DFT results

Within WC, orthorhombic PtSi (+0.5% uniaxial strain along [100]) is found to have a DOS near EF (about ±0.2 eV) of 0.233 states/eV per atom.
orthorhombic Ru4NbMoTi2 (#47) (-3.6% biaxial strain in the (100) plane) was studied in DFT-LDA, where its DOS near EF (about ±0.2 eV) equals 0.945 states/eV per atom.
orthorhombic AlCuPt (#69) was studied in SCAN (remark: doubtful), where its DOS near EF (about ±0.2 eV) equals 0.296 states/eV per atom.
TaVC2 (P-6m2) was studied in DFT (PBEsol), where its DOS near EF (about ±0.2 eV) equals 0.555 states/eV per atom and its mean Fermi speed equals 4.568 10⁵ m/s.
Within DFT-LDA, PbZn2Se3 (Immm) is found to have a DOS near EF (about ±0.2 eV) of 0.137 states/eV per atom.
Within r2SCAN meta-GGA, monoclinic Ni3PtGe2Si2 (#6) is found to have a DOS near EF (about ±0.2 eV) of 0.303 states/eV per atom.
hexagonal SnC6 (#191) was studied in DFT (PBEsol) (remark: doubtful: it relaxed to a cell whose proportions differ from the given one's by over 8%), where its DOS near EF (about ±0.2 eV) equals 0.247 states/eV per atom.
tetragonal AlAuK2I6 (#123) was studied in PBE+D3(BJ), where its DOS near EF (about ±0.2 eV) equals 0.098 states/eV per atom.
Within PW91, A15 PtNb3 (#223) (+2% uniaxial strain along [110]) is found to have a DOS near EF (about ±0.2 eV) of 1.218 states/eV per atom.
orthorhombic Mo3ZrSi2Ge2 (#25) (at 12 GPa) was studied in DFT (PBE), where its DOS near EF (about ±0.2 eV) equals 0.488 states/eV per atom.
Within DFT-LDA, trigonal IrPbPAs (#156) (+2% biaxial strain in the (0001) plane) is found to have a DOS near EF (about ±0.2 eV) of 0.441 states/eV per atom and a mean Fermi speed of 6.049 10⁵ m/s.
Within r2SCAN+rVV10, SrAg4AsSb (R3m) is found to have a DOS near EF (about ±0.2 eV) of 0.131 states/eV per atom.
Within DFT (PBEsol), orthorhombic Ni3Pd (#65) (-3.6% biaxial strain in the (100) plane, other dimensions held) is found to have a DOS near EF (about ±0.2 eV) of 1.532 states/eV per atom, a near-EF spin polarization of -74.89 %, a largest on-site spin moment of 0.699 μ_B, a strain energy of 53.22 meV per atom and a mean in-plane stress (negative in compression) of -22.27 GPa.
Fe2NiNO (I4mm) was studied in DFT (PBE), where its DOS near EF (about ±0.2 eV) equals 0.829 states/eV per atom, its near-EF spin polarization equals -57.81 % and its largest on-site spin moment equals 3.450 μ_B.
hexagonal NiRuCo2 (#187) was studied in DFT (PBEsol) (remark: not the ground state), where its DOS near EF (about ±0.2 eV) equals 1.371 states/eV per atom, its mean Fermi speed equals 2.567 10⁵ m/s, its near-EF spin polarization equals -46.02 % and its largest on-site spin moment equals 1.463 μ_B.
orthorhombic NbZrGe4 (#22) (on the lattice of TiNbGe4) was studied in r2SCAN+rVV10, where its DOS near EF (about ±0.2 eV) equals 0.276 states/eV per atom.
monoclinic Co3Fe5 (#12) (-1.2% biaxial strain in the (001) plane) was studied in DFT (PBEsol), where its DOS near EF (about ±0.2 eV) equals 0.782 states/eV per atom, its near-EF spin polarization equals -39.90 %, its largest on-site spin moment equals 2.507 μ_B and its mean in-plane stress (negative in compression) equals -5.074 GPa.
Within DFT (PBEsol), orthorhombic Co2Fe2Mn (#69) (+2.25% biaxial strain in the (001) plane, other dimensions held) is found to have a DOS near EF (about ±0.2 eV) of 1.166 states/eV per atom, a near-EF spin polarization of 6.35 %, a largest on-site spin moment of 2.464 μ_B and a mean in-plane stress (negative in compression) of 8.700 GPa.
breithauptite (NiSb) was studied in DFT-LDA, where its DOS near EF (about ±0.2 eV) equals 0.524 states/eV per atom and its mean Fermi speed equals 5.867 10⁵ m/s.
hcp Y (#194) (+1.2% biaxial strain in the (0001) plane) was studied in DFT (PBE), where its DOS near EF (about ±0.2 eV) equals 1.960 states/eV per atom, its mean Fermi speed equals 2.647 10⁵ m/s, its strain energy equals 2.116 meV per atom and its mean in-plane stress (negative in compression) equals 1.025 GPa.
tetragonal Pt2NiRu (#123) (on the lattice of RuNiCu2) was studied in WC, where its DOS near EF (about ±0.2 eV) equals 1.201 states/eV per atom, its mean Fermi speed equals 3.660 10⁵ m/s and its largest on-site spin moment equals 0.000 μ_B.
cubic Ti2Ni (#225) was studied in DFT (PBE), where its DOS near EF (about ±0.2 eV) equals 1.867 states/eV per atom, its Voigt–Reuss–Hill shear modulus equals 12.54 GPa, its Hill Young's modulus EH equals 36.34 GPa, its second-order elastic constant C11 equals 152.2 GPa, its second-order elastic constant C12 equals 101.1 GPa and its second-order elastic constant C44 equals 7.45 GPa.
Within DFT (PBEsol), D019 SnMg3 is found to have a DOS near EF (about ±0.2 eV) of 0.453 states/eV per atom.
tetragonal Ni5CoFe4 (#123) (on the lattice of Fe4CoPt5) was studied in AM05, where its DOS near EF (about ±0.2 eV) equals 1.007 states/eV per atom, its near-EF spin polarization equals -64.01 % and its largest on-site spin moment equals 2.891 μ_B.